Computed values

K5AuI4 [I4/mmm], (100) surface, 9.8 Å film by PBEsol -> surface energy 0.19 J/m²
Bi1 O6 Sr3 [R-3, rhombohedral], Sb_Bi, substitution level 1/4 by PBEsol -> density of states within about 0.4 eV of the Fermi level 1.004 states/eV per atom
Al1 In1 N2 [P4/mmm, tetragonal] by vdW-DF3-opt2 -> shear modulus (Hill average) 133.1 GPa, Young's modulus (Hill average) 327.6 GPa, Poisson's ratio (Hill average) 0.231, longitudinal speed of sound in a polycrystal 7.649 km/s, transverse speed of sound in a polycrystal 4.527 km/s, elastic Debye temperature 674.3 K
S4 Ta1 W1 [P-6m2, hexagonal], neutral V_S (next to 3 W), 24-atom supercell, referenced to the pure elements by LAK (remark: doubtful: it includes the strain energy of another functional's geometry) -> formation energy 3.31 eV
La4 S1 Te3 [R-3m, rhombohedral] by HSE06 (remark: doubtful: it includes the strain energy of another functional's geometry) -> formation energy -1.94 eV per atom
Ag2 Al1 B1 S4 [C2, monoclinic] by HSE06 -> onset of strong absorption (10 per μm) 4.191 eV, reflectance at 589 nm 19.85 %, refractive index at 589 nm 2.607, extinction coefficient at 589 nm 0.000, refractive index at 193 nm 2.708, extinction coefficient at 193 nm 1.814
Cd1 Hg2 Te3 [Cmc21, orthorhombic] by HSE06 -> mean electron effective mass 0.04 electron masses
HfIrCoZn [F-43m] by PBEsol+DMFT -> largest lasting moment of a d shell in the paramagnet 0.144 μB, largest instantaneous moment of a d shell 1.416 μB, mass enhancement of the quasiparticles 1.284